When L12 ScIr$_3$ is calculated with DFT (PBEsol), the formation energy from the elements is -0.59 eV per atom.
When PtPd$_2$NiSi$_2$Ge$_2$ (Pm) is calculated with PET-OMat-S (machine-learned potential), the formation energy from the elements is -0.46 eV per atom.
When Pb$_2$SeTe (Cm) is calculated with DFT (LDA) (remark: doubtful: it includes the strain energy of another functional's geometry), the formation energy from the elements is -0.41 eV per atom.
We ran DFT (LDA) on TiNiSi$_2$ (Pmmn) (remark: doubtful: it includes the strain energy of another functional's geometry) and found that its formation energy from the elements is -0.58 eV per atom.
When HfZr2Si3N8 (P1) is calculated with DFT (PBEsol), the formation energy from the elements is -1.21 eV per atom.
We ran PBE+D3(BJ) on Lu$_2$HgS$_4$ (Fd$\bar{3}$m) and found that its formation energy from the elements is -1.68 eV per atom.
When Y$_2$Re$_4$SiGeC$_2$ (Amm2) is calculated with rev-vdW-DF2, the formation energy from the elements is -0.36 eV per atom.
When Fe2Co3PtNi2 (R3m) is calculated with DFT (PBE), the formation energy from the elements is 0.04 eV per atom.
We ran BLYP on Sc$_3$In$_3$Ga$_2$BAl$_3$N$_{12}$ (P3) (remark: doubtful: it includes the strain energy of another functional's geometry) and found that its formation energy from the elements is -0.97 eV per atom.
When SbI3Cl3F5 (P1) is calculated with PBE+D3(BJ), the formation energy from the elements is -1.24 eV per atom.
We ran DFT (PBE) on sodium bismuth tetrafluoride (R$\bar{3}$m) and found that its formation energy from the elements is -2.53 eV per atom.
When GaAlNP (P3m1) is calculated with DFT (LDA) (remark: doubtful: it includes the strain energy of another functional's geometry), the formation energy from the elements is -0.65 eV per atom.
When Cd$_3$In$_2$GeO$_8$ (Cm) is calculated with MACE-MPA-0 (machine-learned potential), the formation energy from the elements is -1.48 eV per atom.
We ran WC on TaNb$_2$Al$_9$ (Immm) (remark: doubtful: it includes the strain energy of another functional's geometry) and found that its formation energy from the elements is -0.39 eV per atom.
When GeSiO$_4$ (C222$_1$) is calculated with DFT (PBE) (remark: doubtful: it includes the strain energy of another functional's geometry), the formation energy from the elements is -2.15 eV per atom.
When AlGaAs$_2$ (Cm) is calculated with optB88-vdW (remark: doubtful: it includes the strain energy of another functional's geometry), the formation energy from the elements is -0.43 eV per atom.
When TiSnGe4Si2O16 (Pmm2) is calculated with DFT (r2SCAN), the formation energy from the elements is -2.25 eV per atom.
When W$_2$Ni$_3$Si (P6$_3$/mmc) is calculated with DFT (PBEsol) (remark: doubtful: it includes the strain energy of another functional's geometry), the formation energy from the elements is -0.35 eV per atom.
We ran DFT (PBEsol) on SnSi$_5$Ge$_5$C (Cm) and found that its formation energy from the elements is 0.12 eV per atom.
We ran rVV10 on Sb6SSe4Te4 (Cm) and found that its formation energy from the elements is -0.22 eV per atom.
When Ta$_2$Si$_3$C$_5$ (R3m) is calculated with DFT (PBEsol), the formation energy from the elements is 0.03 eV per atom.
We ran DFT (LDA) on Cu$_2$ZrP$_2$ (P$\bar{3}$m1) (remark: doubtful: it includes the strain energy of another functional's geometry) and found that its formation energy from the elements is -0.74 eV per atom.
We ran DFT (PBEsol) on HfCoNiSi$_2$ (I$\bar{4}$m2) (remark: doubtful: it includes the strain energy of another functional's geometry) and found that its formation energy from the elements is -0.81 eV per atom.
We ran DFT (PBE) on lanthanum gallium oxide (I4/mcm) and found that its formation energy from the elements is -2.60 eV per atom.